According to transition-state theory on RPBE with r2SCAN+rVV10's prefactor, an isolated Ta adatom on W(100) (remark: the same calculation in r2SCAN+rVV10 missed its lab check on barriers) has an adatom hop rate per path along the second-easiest diffusion direction at 25 °C of 1.5e-18 s⁻¹, an adatom hop rate per path along the second-easiest diffusion direction at 100 °C of 1.8e-12 s⁻¹, an adatom hop rate per path along the second-easiest diffusion direction at 250 °C of 1.6e-05 s⁻¹ and an adatom hop rate per path along the second-easiest diffusion direction at 400 °C of 0.11 s⁻¹.
According to transition-state theory on PBEsol with r2SCAN+rVV10's prefactor, an isolated Ni adatom on Mo(211) (remark: the same calculation in r2SCAN+rVV10 missed its lab check on barriers) has an adatom hop rate per path along the second-easiest diffusion direction at 25 °C of 1.1e-12 s⁻¹, an adatom hop rate per path along the second-easiest diffusion direction at 100 °C of 8.8e-08 s⁻¹, an adatom hop rate per path along the second-easiest diffusion direction at 250 °C of 0.034 s⁻¹ and an adatom hop rate per path along the second-easiest diffusion direction at 400 °C of 43 s⁻¹.
According to transition-state theory on RPBE with r2SCAN+rVV10's prefactor, an isolated Ag adatom on Al(110) (remark: the same calculation in r2SCAN+rVV10 missed its lab check on barriers) has an adatom hop rate per path along the second-easiest diffusion direction at 25 °C of 85 s⁻¹, an adatom hop rate per path along the second-easiest diffusion direction at 100 °C of 11000 s⁻¹, an adatom hop rate per path along the second-easiest diffusion direction at 250 °C of 2.9e+06 s⁻¹ and an adatom hop rate per path along the second-easiest diffusion direction at 400 °C of 6.4e+07 s⁻¹.
At the transition-state theory on r2SCAN+rVV10 with PBEsol's prefactor level, a single P adatom on Ru(10-10) (remark: this method missed its lab check on barriers; the program warned about an electronic state; the slab's magnetism may be an artefact) shows an adatom hop rate per path along the second-easiest diffusion direction at 25 °C of 4.1e-09 s⁻¹, an adatom hop rate per path along the second-easiest diffusion direction at 100 °C of 7.1e-05 s⁻¹, an adatom hop rate per path along the second-easiest diffusion direction at 250 °C of 4.7 s⁻¹ and an adatom hop rate per path along the second-easiest diffusion direction at 400 °C of 2200 s⁻¹.